{"formula": "YAl", "sg": "Cmcm", "xc": "MACE-MPA-0 (machine-learned potential)", "formation energy [eV per atom]": -0.43}